rev-vdW-DF2 run on elementary step SiICH₃* → CH₃* + SiI* over Mo/Si-terminated MoSi₂(110) (tetragonal phase) (remark: this method missed its lab check) finished: activation barrier from the adsorbed reactant = 1.71 eV
HSE06 run on monoclinic zirconium(IV) oxide (space group P2₁/c, monoclinic), complex of substitutional silicon on the zirconium site and substitutional calcium on the zirconium site, charge -1, spin 1/2, about C1 symmetry, nucleus: Zr with 7 O at 2.03 to 2.24 Å, 2.22 Å from the atom with the most spin (remark: this charge is never the stable one; the isotropic part is numerically unsure by about 3 MHz; the isotropic part lacks core polarization) finished: isotropic ⁹¹Zr hyperfine coupling a = 7.35 MHz
binary-encounter-Bethe (BEB) theory on G0W0 levels//ωB97X-D3(BJ) run on gaseous BiPh, name: phenylbismuth (remark: not checked against measurements) finished: total electron-impact ionization cross section at 8 eV = 0.0796 Å², total electron-impact ionization cross section at 10 eV = 1.13 Å², total electron-impact ionization cross section at 12 eV = 2.81 Å², total electron-impact ionization cross section at 15 eV = 5.44 Å², total electron-impact ionization cross section at 20 eV = 9.66 Å², total electron-impact ionization cross section at 30 eV = 15.3 Å²
r2SCAN run on a regular O atom near the interface of Si4O5N2 on Si(001), 0.2 Å into the Si from interface 1, total charge +1, reaction: H in a bond of the channel → H on the interface's O (remark: one path at one site in one model; an end point may not be fully relaxed; more than one step, with one saddle converged; the reactants have a lower arrangement; only H's modes are counted; not checked against measurements) finished: zero-point correction to the forward barrier (with hydrogen) = -0.115 eV, zero-point correction to the forward barrier (with deuterium) = -0.081 eV, zero-point correction to the reverse barrier (with hydrogen) = -0.159 eV, zero-point correction to the reverse barrier (with deuterium) = -0.112 eV, zero-point correction to the reaction energy (with hydrogen) = 0.044 eV, zero-point correction to the reaction energy (with deuterium) = 0.031 eV
rev-vdW-DF2 run on clean tantalum (110) surface, ordered monolayer of the sulfonic acid C4H10O3S (R-SO3H → RSO3* + ½ H2, R = butyl), Γ = 5.21 molecules nm⁻², 2/cell (remark: this kind of calculation missed its lab check; such tilts were far too large) finished: mean tilt of the tails from the surface normal = 30.5 degrees
LDA run on Hf₀.₂₅Zr₀.₇₅O₂ (polar orthorhombic Pca2₁) doped with Ba on 3.12% of the cation sublattice and charge-balanced by vacancies on 1.56% of O sites, zero stress, single Zr₂₄Hf₇BaO₆₃ SQS, homogeneous polarization switching via Pbcm, O ions crossing the cation planes (remark: the same calculation in r2SCAN+rVV10 missed its lab check; real films switch at far lower fields) finished: intrinsic coercive field from the path's steepest slope (forward) = 15.8 MV/cm, intrinsic coercive field from the path's steepest slope (backward) = 16.7 MV/cm
ωB97M-V//ωB97X-D3(BJ) run on the gas-phase ligand exchange WBr5 + SiH2Cl2 → WBr4Cl + SiH2BrCl (remark: not checked against measurements; strong spin-orbit coupling is left out) finished: reaction enthalpy at 298 K = 4.4 kJ/mol, Gibbs energy of reaction at 100 °C and 1 bar = 1.2 kJ/mol, Gibbs energy of reaction at 200 °C and 1 bar = 0.2 kJ/mol, Gibbs energy of reaction at 300 °C and 1 bar = -0.8 kJ/mol, Gibbs energy of reaction at 400 °C and 1 bar = -1.9 kJ/mol
rev-vdW-DF2//r2SCAN+rVV10 run on H-terminated Ge(110) (one H per surface Ge atom), etch step (*Ge)(*GeH)GeF2 + HF(g) + H2O(g) → (*GeH)GeF3 + *GeH + H2O(g) (HF breaking the Ge-Ge back bond, with H2O as the proton's relay; once the site has reacted with 1 HF), computational cell spanning 1.36 nm² in the surface plane (remark: not checked against measurements; a better way to the gas may need less; other bonds change too) finished: desorption energy of the gaseous product = 0.31 eV
PBEsol on r2SCAN geometries run on cubic columbium (space group Im3̄m, cubic), Sc replacing Nb at the peak of the γ-surface path for a 1/2[11̄1] displacement on (110) (remark: not checked against measurements) finished: segregation energy (on the site nearest the fault plane, negative if bound) = -0.296 eV
r2SCAN ΔSCF on r2SCAN+rVV10 geometries run on amorphous InGaZnO4 with 6.9 OH per nm², Cl atom (in Cl2HOSi; bonded to Si; one of 2 alike) of the adsorbed product of the step O-SiCl3* + H2O → O-SiCl2(OH)* + HCl (earlier: SiCl4 binds at O-H and loses Cl as HCl), coverage 0.86 per nm² (remark: its lab check passed, but had no case like this; one small patch, and a learned potential made the glass; the surface is metastable, as it has a lower form; the product may have lower forms) finished: core-level Cl 2p3/2 binding energy (from the vacuum level of the adsorbate-free surface, calibrated to one measured line) = 205.03 eV
LAK on r2SCAN geometries run on a-InZnO (In:Zn = 1:3), O atom (bonded to 4 Zn; 3.55 Å from the defect) at an O vacancy (charge 0; the missing O was bonded to 4 Zn; nearest metals Zn at 1.6 Å, Zn at 1.8 Å, Zn at 1.9 Å, Zn at 2.1 Å and Zn at 3.5 Å) (remark: such values missed their lab check; a learned potential made the glass) finished: quadrupole coupling C_Q of ¹⁷O = -2.70 MHz
r2SCAN+rVV10 run on H-covered Si(001)-2×1, band of the bend of SiH bonded to three Si (2 modes per cell) at the reacting site before the step H* + H* → H2(g) (at neighbouring atoms of two dimers in one row (Si-H and Sn-H)), 2.4 nm² cell finished: harmonic wavenumber (intensity-weighted mean) = 617 cm-1, harmonic wavenumber with D in place of H = 457 cm-1
PBEsol ΔSCF on r2SCAN+rVV10 geometries run on silanol-terminated SiO₂ (α-cristobalite, (101) face) with 4.9 single ≡Si–OH sites per nm², O atom (in C3H9O2Si; bonded to C and Si; accepting an H bond from O; one of 2 alike) of the adsorbed product of the step O-H* + SiMe(OMe)3 → O-SiMe(OMe)2* + MeOH, surface coverage 0.61 nm⁻² (remark: its lab check passed, but had no case like this; the product may have lower forms) finished: core-level O 1s binding energy (from the vacuum level of the adsorbate-free surface, calibrated to one measured line) = 538.52 eV, core-level O 1s binding-energy shift (relative to the substrate's own line) = 0.58 eV
HSE06-D3(BJ) on r2SCAN+rVV10 geometries run on ZrSSe on SnSe₂ with the S plane at the interface (S-Zr-Se upward), AbC AbC stacking, stacking sequence read from the bottom up, capital letters denote anions, lattice-matched by strain (remark: not checked against measurements) finished: electrostatic potential step (vacuum above minus below) = -49.2 mV
r2SCAN run on β-gallium sesquioxide, substitutional phosphorus on the oxygen site, 3-fold Ga-coordinated O site, mean distance 1.91 Å, total magnetic moment 0 μB for q = +1 and 1 μB for q = 0, metastable configuration for q = +1 (remark: a lower electronic state was found; one charge is never the lowest (negative U); one vibration describes it poorly; from an extrapolated curve; such barriers missed their lab check, and real ones can be far lower) finished: classical capture barrier from the configuration-coordinate curves (electron capture at charge +1) = 0.40 eV, Marcus capture barrier (electron capture at charge +1) = 0.16 eV
RPBE run on In at the Mo(110)/β-Si₃N₄(0001) coincidence interface, one impurity atom per 1.05 nm², near-coincidence match of 15:2 surface cells, in-plane rotation 19.5°, misfit accommodated by straining Si₃N₄ 3.6% and 1.5% (remark: not checked against measurements; an idealized interface, with no sites tried inside the Si3N4) finished: segregation energy from a substitutional site in bulk Mo (negative if bound) (most stable site) = -1.12 eV
LC-ωPBE-D3(BJ)/SMD//B3LYP-D4 run on aqueous cleavage of the Si-Ge bond of SiH-Ge at a corner of a ten-atom cage cut from silicon and capped with H, as on a (111) face, with Si elsewhere (a cluster model of SiGe) by F⁻, 3 added explicit waters, c(etchant) = 1 mol/L, associative path instead of the lowest path located (remark: this method missed its lab check; rough, as a constrained structure stands in for a saddle; ωB97M-V's barriers for Ge and SiGe are far above those from measured etch rates) finished: Gibbs energy barrier at 25 °C (largest rise from the reactants or any minimum reached first) = 116.3 kJ/mol
r2SCAN + T-matrix and Boltzmann transport run on 4H-carborundum (space group P6₃mc, hexagonal), substitutional erbium on the silicon site, 1×10²⁰ defects per cm³ on Si k sites of the 4H polytype, +1 charge state, 2 unpaired electrons each, excluding scattering by free carriers (remark: this method missed its lab check on dopants that give free carriers; the defect's scattering is probably a little low; leaves out scattering by the defect's spin or reorientation; rough, as its electronic state depends on the k-points; sensitive to a small gap between the defect's levels) finished: lattice thermal conductivity at 300 K (perpendicular to c) = 126 W/(m K), lattice thermal conductivity at 300 K (along c) = 115 W/(m K)
RPBE at r2SCAN's lattice run on cadmium(II) telluride, complex of the hydrogen interstitial and a tellurium vacancy, charge -1, C2v symmetry, local vibrational mode: the 2nd highest of 3, a bend or wag of H across its bonds to Cd and Cd (remark: the cell may be too small) finished: harmonic wavenumber (64-site cell, one k-point) = 523 cm-1
r2SCAN+rVV10 run on (0001)-oriented wurtzite Al₀.₆₇Sc₀.₃₃N between shorted (110)-oriented palladium electrodes, abrupt-interface single-domain slab with 8 cation planes, minority cations forming ordered zigzag chains, film lattice imposed in plane on fcc Pd, polarization directed toward higher plane numbers (remark: not checked against measurements; the electrode is strained by up to 5.6%; an electrode reconstructed) finished: mean cation Bader charge in cation plane 1 = 2.22 e, mean cation Bader charge in cation plane 2 = 2.23 e, mean cation Bader charge in cation plane 3 = 2.22 e, mean cation Bader charge in cation plane 4 = 2.22 e, mean cation Bader charge in cation plane 5 = 2.23 e, mean cation Bader charge in cation plane 6 = 2.22 e
LAK with a full core hole on r2SCAN geometries run on a-InZnO (In:Zn = 1:2), O atom (neighbours Zn at 1.91 Å (which has 3 O), Zn at 1.95 Å (4 O), Zn at 2.00 Å (4 O), Zn at 2.07 Å (5 O); 2.73 Å from the defect) at an O vacancy (charge 0; the missing O was bonded to 1 In and 3 Zn; nearest metals In at 1.9 Å, Zn at 2.0 Å, Zn at 2.5 Å, Zn at 2.6 Å and Zn at 3.3 Å), broadening of 1 eV, energy axis shifted so the ZnO peak matches experiment (remark: such values missed their lab check; a learned potential made the glass; the structure isn't a minimum in HSE06; includes a lasting rearrangement of the glass) finished: onset of the O K-edge absorption (where the cross-section reaches 0.25 Mb) = 532.02 eV, centroid of the O K-edge absorption (over 528 to 548 eV) = 538.61 eV, peak energy of the O K-edge absorption (1st of 3 peaks) = 533.5 eV, peak energy of the O K-edge absorption (2nd of 3 peaks) = 535.1 eV, peak energy of the O K-edge absorption (3rd of 3 peaks) = 541.0 eV
PBEsol on HSE06 geometries run on α-quartz germanium(IV) oxide, substitutional magnesium on the germanium site, charge -1, spin 1/2, about C2 symmetry, nucleus: Mg with 4 O at 1.87 to 1.97 Å, part of the defect, 1.96 Å from the atom with the most spin finished: quadrupole coupling eQVzz/h of ²⁵Mg = 13.3 MHz, net spin on the atom (in its Voronoi cell) = -0.006 electrons
r2SCAN+rVV10 run on wurtzite AlN co-doped with Be (4.17% of cation sites) and Ti (4.17% of cation sites), no applied stress, one SQS realization with cell contents Al₄₄Be₂Ti₂N₄₈ finished: volume per cation site = 20.68 Å³, c/a ratio = 1.596, mean internal parameter u = 0.3822
HISS run on cassiterite (tin(IV) oxide), substitutional rhodium on the tin site, total magnetic moment 1 μB for q = 0 and 0 μB for q = -1 (remark: such values missed their lab check) finished: emission width at 0 K (electron capture at charge 0) = 0.55 eV, emission width at 0 K (hole capture at charge -1) = 0.53 eV